Calculated properties

Compound & Space group & Method & Result \\
\hline
C$_{14}$H$_{16}$N$_8$O$_4$Pt & P$\bar{1}$, no. 2 & r2SCAN+rVV10 & minimum carbon–hydrogen bond distance d$_{min}$ 1.08 Å; d$_{NN}$(N–N) 1.15 Å; minimum carbon–oxygen bond distance d$_{min}$ 1.22 Å; minimum carbon–nitrogen bond distance d$_{min}$ 1.34 Å; minimum platinum–oxygen bond distance d$_{min}$ 2.02 Å \\
Tl$_2$PdEu & Cmcm, no. 63 & r²SCAN & minimum palladium–thallium bond distance d$_{min}$ 2.88 Å; minimum europium–palladium bond distance d$_{min}$ 3.10 Å \\
Cs2AgRuCl6 & P-3m1 & r2SCAN+rVV10 & minimum ruthenium–chlorine bond distance d$_{min}$ 2.40 Å; minimum silver–chlorine bond distance d$_{min}$ 2.69 Å; minimum cesium–chlorine bond distance d$_{min}$ 3.58 Å \\
YNi2Al3 & P6/mmm & r²SCAN & minimum nickel–aluminum bond distance d$_{min}$ 2.49 Å; minimum yttrium–nickel bond distance d$_{min}$ 3.02 Å \\
CoV$_5$P$_6$O$_{24}$ & P1, no. 1 & r2SCAN+U & minimum phosphorus–oxygen bond distance d$_{min}$ 1.48 Å; minimum vanadium–oxygen bond distance d$_{min}$ 1.83 Å; minimum cobalt–oxygen bond distance d$_{min}$ 1.98 Å \\
In$_6$CdBr$_8$ & R$\bar{3}$, no. 148 & r2SCAN+rVV10 & minimum cadmium–bromine bond distance d$_{min}$ 2.77 Å; minimum indium–bromine bond distance d$_{min}$ 3.02 Å \\
ordered Zr$_2$Sn$_{0.5}$Ge$_{0.5}$ & P4/mcc, no. 124 & r²SCAN & d$_{NN}$(Ge–Ge) 2.79 Å; d$_{NN}$(Sn–Sn) 2.79 Å; minimum zirconium–germanium bond distance d$_{min}$ 2.86 Å \\
Ru$_4$Hf$_3$Sc & Pmmm, no. 47 & r²SCAN & minimum hafnium–ruthenium bond distance d$_{min}$ 2.76 Å; minimum scandium–ruthenium bond distance d$_{min}$ 2.79 Å \\
AlPt$_4$Sr$_2$Si$_3$ & P$\bar{4}$m2, no. 115 & r²SCAN & minimum platinum–silicon bond distance d$_{min}$ 2.47 Å; minimum platinum–aluminum bond distance d$_{min}$ 2.52 Å; minimum strontium–platinum bond distance d$_{min}$ 3.27 Å \\
Zr4CoAg & P4/mmm & r²SCAN & minimum zirconium–cobalt bond distance d$_{min}$ 2.80 Å; minimum zirconium–silver bond distance d$_{min}$ 3.03 Å \\
Ag$_3$AcF$_8$ & Cm, no. 8 & r²SCAN & minimum silver–fluorine bond distance d$_{min}$ 2.04 Å; minimum actinium–fluorine bond distance d$_{min}$ 2.44 Å \\
Nb$_2$Cs$_3$Cl$_9$ & P6$_3$/mmc, no. 194 & r2SCAN+rVV10 & minimum niobium–chlorine bond distance d$_{min}$ 2.44 Å; minimum cesium–chlorine bond distance d$_{min}$ 3.49 Å \\